We ran r²SCAN on CaAgTeBr in R-3m and found that its hole mass (harmonic mean over directions) is 0.559 m_e. When S$_8$TiV$_2$W in Pmm2 is calculated with rVV10, the density of states within about 0.4 eV of the Fermi level is 0.503 states/eV per atom, the spin polarisation near the Fermi level is 22.45 %, the shear modulus (Hill average) is 25.92 GPa, the Young's modulus (Hill average) is 66.68 GPa, the largest spin moment on one atom is 0.775 μB and the Poisson's ratio (Hill average) is 0.286.